AgAlTe2 in P-4m2; rVV10; orientationally averaged effective hole mass (harmonic average): 0.141 m_e; G_Hill: 14.33 GPa; Hill Young's modulus E_H: 38.76 GPa; elastic stiffness c11: 68.97 GPa; elastic stiffness c12: 23.97 GPa